{"formula": "CeCo₃Pu₄", "sg": "I4/mcm", "xc": "r²SCAN", "remark": "doubtful", "formation energy from the elements [eV/atom]": -0.06}
{"formula": "CoNiO₆Sc₂", "sg": "P2₁/c", "xc": "N12", "maximum local spin moment [Bohr magnetons]": 0.628}
{"formula": "AgZn₅", "sg": "Cmmm", "case": "under biaxial strain of -2.4% in the (001) plane", "xc": "r²SCAN", "maximum first-shell Zn–neighbour separation r_max [Å]": 2.791, "out-of-plane strain ε_⊥ for the (001) orientation [%]": 3.097}
{"formula": "Cd6Co", "sg": "R-3", "xc": "PBEsol", "density of states within about 0.2 eV of the Fermi energy [states/eV per atom]": 0.585, "maximum local spin moment [Bohr magnetons]": 0.834}